PET-OMat-S (machine-learned potential) predicts that CaZn (R3̄m) has an enthalpy of formation of -0.20 eV atom⁻¹.
HISS predicts that a Ni substitutional on Fe (Ni_Fe) in Fe₂B₃ (P6₃/mmc) (25% Ni-doped) has a density of states within about 0.4 eV of the Fermi energy of 0.187 states/eV per atom.
OFR2 gives MnSnNi₆ (Fm3̄m) a cell volume per atom of 11.7 A^3/atom.
PET-OMAD-S (machine-learned potential) gives a W substitutional on Sc (W_Sc) in Mg₆LaSc (P4/mmm) (1 in every 4 substituted) a ΔE_sub of 3.16 eV.
r2SCAN+SOC gives TaPd(110) surface (P4/mmm) (3.9 Å thin film) an E_vac − EF of 4.14 eV.
rMS-RPBEl predicts that Mn5Si3-type Y₅Si₃ has a density of states within about 0.4 eV of the Fermi energy of 0.586 states/eV per atom.
r2SCAN+rVV10 predicts that Zr2Ir2SiGe (Pmn21) has a cell volume per atom of 16.3 A^3/atom.
DFT-r2SCAN gives MgLaCuZn (F-43m) a cell volume per atom of 21.1 A^3/atom.
DFT-HSE06 gives a Si substitutional on Sb (Si_Sb) in Sc₂Ti₂BiSb (I4mm) (1 in every 5 substituted) a density of states within about 0.4 eV of the Fermi energy of 0.829 states/eV per atom.
DFT-HSE06 predicts that I substituting for Te in Pd2BiTe3 (P-3m1) (1 in 18) has a ΔE_sub of 0.40 eV.
DFT-HSE06 predicts that Ni₇GaP₂(100) surface (I4/mmm) (5.4 Å thin film) has a density of states within about 0.2 eV of the Fermi energy of 0.258 states/eV per atom.
r2SCAN+SOC gives TiCo5 (Cmmm) (remark: doubtful) a density of states within about 0.2 eV of the Fermi energy of 0.665 states/eV per atom, a maximum local spin moment of 1.727 Bohr magnetons and a largest absolute orbital contribution to an atom's magnetic moment of 0.069 Bohr magnetons.
DFT-PBEsol gives a neutral native Sb interstitial (Sbᵢ) in BaCaSbBr (R3̄m) (pure-element reservoirs, 32-atom supercell) a defect formation enthalpy ΔHf of 0.81 eV.
MS1 gives HfNi₈ (I4/mmm) a density of states within about 0.2 eV of the Fermi energy of 0.827 states/eV per atom, a spin polarization around the Fermi energy of -65.09 % and a maximum local spin moment of 0.531 Bohr magnetons.
optB88-vdW gives Hf substituting for Ti in TiV5 (C2/m) (1 in 4) (remark: doubtful: it includes the strain energy of another functional's geometry) a ΔE_sub of 0.40 eV.
HISS gives a sheet of Ga2SeS a conduction band minimum below the vacuum level of 3.44 eV.